First-principles data

According to LAK, RuTiTaHfO$_{8}$ (space group P-1) (remark: doubtful: it includes the strain energy of another functional's geometry) has a formation energy referenced to the C2/m phases of HfTaTi$_{2}$O$_{8}$ and HfTaRu$_{2}$O$_{8}$ of -42.18 meV atom⁻¹.